DFT results

With DFT (r2SCAN), we obtain for the (110) facet of Gd$_3$Pt (space group Pnma, No. 62) a surface energy σ of 1.0 J/m2.

With r2SCAN+rVV10, we obtain for the (210) facet of ordered Hg$_{0.125}$Cd$_{0.875}$Te (space group F$\bar{4}$3m, No. 216) a surface energy σ of 0.5 J/m2.

Calculations on the (20$\bar{1}$) facet of Ag$_2$HgGeTe$_3$S (space group Cm, No. 8) with r2SCAN+rVV10 yield a surface energy σ of 0.4 J/m2.

With DFT (r2SCAN), we obtain for the (131) facet of LaNi$_2$Si (space group Cmcm, No. 63) (NM calculation) a surface energy σ of 1.3 J/m2.

Calculations on the (01$\bar{1}$5) facet of Mg$_2$Ni$_3$Si (space group R$\bar{3}$m, No. 166) (NM calculation) with r2SCAN+rVV10 yield a surface energy σ of 2.1 J/m2.

Calculations on the (010) facet of ordered Cd$_{0.125}$Zn$_{0.875}$O (space group Cm, No. 8) with DFT (r2SCAN) yield a surface energy σ of 1.4 J/m2.

Calculations on the (01$\bar{1}$2) facet of ZrNb$_2$Fe$_9$ (space group R$\bar{3}$m, No. 166) with DFT (r2SCAN) yield a surface energy σ of 2.6 J/m2.

With r2SCAN+rVV10, we obtain for the (111) facet of Sb$_4$P$_3$O$_{16}$Se (space group Cm, No. 8) (remark: perhaps lowered by a distortion) a surface energy σ of 0.4 J/m2.